DFT results

Task: estimate the HSE12s result for the (10-10) surface of SrAu2AgZn2 (space group P-3m1) (15.4 Å film) (remark: doubtful: it includes the strain energy of another functional's geometry).
Answer: surface energy γ 0.93 J/m²

Task: estimate the DFT-PBEsol result for a (110)-oriented Pt3Ag7 surface (space group Pmm2, #25) (4.6 Å film).
Answer: surface energy γ 1.27 J/m²

Task: estimate the CHGNet 0.3.0 (machine-learned potential) result for a (101)-oriented ReCr2O6 surface (space group P42/mnm, #136) (8.0 Å film).
Answer: surface energy γ 0.83 J/m²

Q: What does DFT-r2SCAN give for the (100) surface of Ca2LaIr (space group Pnma) (7.5 Å film)?
A: The surface energy γ is 0.70 J/m².